DFT results

Within RPBE, Ag at the coincidence interface of Cu(111) with Ta-terminated WC-type TaN(0001) (one solute atom per 0.66 nm², matched at 4:3 surface cells, rotated by 30°, TaN strained by -0.6% and -0.6%) (remark: the same calculation in r2SCAN missed its lab check; an idealized interface, with no sites tried inside the TaN; the conductor would break within itself first) is found to have a Rice-Wang change in the work of separation per solute atom (negative if embrittling) (solute on the Cu fracture surface) of -0.42 eV.
Within RPBE, S substituting for Al at the coincidence interface of IrAl(110) with Ta-terminated WC-type TaN(0001) (one solute atom per 1.14 nm², matched at 9:16 surface cells, rotated by 5.9°, TaN strained by -0.4% and -4.2%) (remark: the same calculation in r2SCAN missed its lab check; an idealized interface, with no sites tried inside the TaN; the conductor would break within itself first) is found to have a Rice-Wang change in the work of separation per solute atom (negative if embrittling) (solute on the IrAl fracture surface) of -1.11 eV.
Cl segregant at the Ti-terminated Rh(111)/TiN(111) coincidence interface (one solute atom per 1.00 nm², matched at 16:13 surface cells, rotated by 13.9°, TiN strained by -0.4% and -0.4%) was studied in r²SCAN (remark: this method missed its lab check; an idealized interface, with no sites tried inside the TiN; the conductor would break within itself first), where its Rice-Wang change in the work of separation per solute atom (negative if embrittling) (solute on the Rh fracture surface) equals -4.23 eV and its change in the work of separation per area (solute on the Rh fracture surface) equals -0.68 J/m².
interstitial O at the coincidence interface of C54 TiSi2(001) with two sheets of graphene (one solute atom per 0.59 nm², matched at 1:4 surface cells, rotated by 0.1°, graphene strained by -2.8% and -3.4%, with a the shortest axis and c the longest) was studied in rev-vdW-DF2 (remark: the same calculation in r2SCAN missed its lab check; an idealized interface, with no sites tried inside the graphene), where its Rice-Wang change in the work of separation per solute atom (negative if embrittling) (solute on the TiSi2 fracture surface) equals -0.20 eV.
Within PBEsol, W segregant at the Ta-terminated Mo(110)/WC-type TaN(0001) coincidence interface (one solute atom per 1.05 nm², matched at 15:14 surface cells, rotated by 0.4°, TaN strained by 1.4% and -0.7%) (remark: the same calculation in r2SCAN missed its lab check; an idealized interface, with no sites tried inside the TaN) is found to have a Rice-Wang change in the work of separation per solute atom (negative if embrittling) (solute on the Mo fracture surface) of 0.02 eV.
Within PBEsol, tungsten atom replacing iridium at the Σ3 [1-10](111) symmetric tilt grain boundary in IrAl of CsCl type (one solute atom per 0.62 nm²) (remark: not checked against measurements; the fracture surfaces are metastable) is found to have a Rice-Wang change in the work of separation per solute atom (negative if embrittling) (solute left where the cleavage finds it) of 0.49 eV.
Within r²SCAN, interstitial N at the Σ3 (111)[1-10] symmetric tilt grain boundary in fluorite NiSi2 (one solute atom per 0.88 nm²) (remark: not checked against measurements) is found to have a Rice-Wang change in the work of separation per solute atom (negative if embrittling) (solute at its most stable site on either fracture surface) of 0.01 eV, a change in the work of separation per area (solute at its most stable site on either fracture surface) of 0.00 J/m² and a free-surface segregation energy from an interstitial site in bulk NiSi2 (negative if bound) (solute at its most stable site on either fracture surface) of -0.80 eV.
Within r²SCAN, S substituting for Al at the Σ3 (112)[1-10] symmetric tilt grain boundary in L12 Al3Sc (one solute atom per 1.64 nm²) (remark: not checked against measurements; the host has moments that may be an artifact; the cut leaves faces that lie above the crystal's plain ones) is found to have a Rice-Wang change in the work of separation per solute atom (negative if embrittling) (solute left where the cleavage finds it) of -1.34 eV, a change in the work of separation per area (solute left where the cleavage finds it) of -0.13 J/m² and a free-surface segregation energy from a substitutional site in bulk Al3Sc (negative if bound) (solute left where the cleavage finds it) of -2.86 eV.
C substituting for Si at the (114)[1-10] symmetric tilt grain boundary in C11b WSi2 (one solute atom per 0.82 nm²) was studied in RPBE (remark: not checked against measurements), where its Rice-Wang change in the work of separation per solute atom (negative if embrittling) (solute left where the cleavage finds it) equals 0.70 eV.
Within r²SCAN, B at the Σ5 (210)[001] symmetric tilt grain boundary in fcc Rh (one solute atom per 0.81 nm²) (remark: only its sign was checked against measurements; the host has moments that may be an artifact) is found to have a Rice-Wang change in the work of separation per solute atom (negative if embrittling) (solute at its most stable site on either fracture surface) of 0.21 eV and a change in the work of separation per area (solute at its most stable site on either fracture surface) of 0.04 J/m².
S solute at the Σ9(221)[1-10] STGB in fcc Cu (one solute atom per 0.77 nm²) was studied in PBEsol (remark: only its sign in r2SCAN was checked against measurements), where its Rice-Wang change in the work of separation per solute atom (negative if embrittling) (solute left where the cleavage finds it) equals -1.35 eV.
P substituting for Ti at the coincidence interface of C54 TiSi2(001) with Ti-terminated TiN(111) (one solute atom per 1.38 nm², matched at 7:19 surface cells, rotated by 4.2°, TiN strained by -3.1% and -3.6%, with a the shortest axis and c the longest) was studied in PBEsol (remark: the same calculation in r2SCAN missed its lab check; an idealized interface, with no sites tried inside the TiN; the host has moments that may be an artifact; the interface was relaxed in a higher electronic state; the conductor would break within itself first), where its Rice-Wang change in the work of separation per solute atom (negative if embrittling) (solute on the TiSi2 fracture surface) equals -0.78 eV.